DFT results

La2SnTe (C2/c, #15) by Boltzmann equation in r2SCAN+rVV10 => ⟨Γ/ω⟩ (phonon BTE, r2SCAN, 300 K) 0.40 %
MgPt2Sn2 (Pmmn, #59) by r2SCAN+rVV10 => ¹¹⁹Sn quadrupole splitting 0.85 mm/s
ThSi2 (P6/mmm) by DFT (r2SCAN) => formation energy -0.63 eV atom⁻¹ [experimental value: formation enthalpy -174.1 kJ/mol (hexagonal, 298 K)]
PrNi (Cmcm, #63) by r2SCAN, for the best-conducting or the mean polarisation (remark: above a zero of ε1 at 5.95 eV that is too damped to count) => lowest plasmon energy (best-conducting or mean polarization) 11.92 eV
ordered ZnGeAs0.5P1.5 (C2, #5) by hybrid DFT (HSE06) => calculated minimum direct band gap 1.94 eV
Pt4Au5 (I4/mmm) by vdW-DF-cx => average volume per atom 16.2 Å³/atom
layered perovskite RbLaTa2O7 by DFT (r2SCAN) => average volume per atom 15.3 Å³/atom
AgCuZnSiTe4 (I-4) by strained cells' stresses (r2SCAN+rVV10) => longitudinal modulus used as AMSET input 83 GPa
Ba7Pd5 (C2/m, #12) by DFT (r2SCAN) => calculated energy gap 0.00 eV
Ni4P3S5 (R3, #146) by DFT (r2SCAN) (remark: the magnetic order is undecided) => largest atomic magnetic moment 0.81 μ_B, saturation magnetization 0.07 T, magnitude of the spin polarization at the Fermi level 28 %, energy gain of the FM state over the most stable alternative spin configuration -28 meV per magnetic atom
GdBO3 (C2/c, #15), (010)-oriented surface by DFT (r2SCAN) => VBM depth below vacuum 6.24 eV
HgAs2 (P-3m1, #164) by hybrid DFT (HSE06) => calculated energy gap 0.62 eV
MgAlCrO4 spinel (Imma, #74) by r2SCAN+U => Λ50 (r2SCAN+U phonon BTE, 600 K) 48.1 nm, relative weight of four-phonon processes in the scattering of heat-conducting phonons at 600 K (r2SCAN+U Boltzmann transport) 5.1 %
ordered CdSe0.5S0.5 (I-42d, #122) by r2SCAN+rVV10 => bulk modulus B 58 GPa
Hf2FeAl3 (R-3m, #166) by DFT (r2SCAN) => bulk modulus B 132 GPa
Mg3Rh4Cd (R-3m), (0001) surface by DFT (r2SCAN) => specific surface energy 1.81 J/m2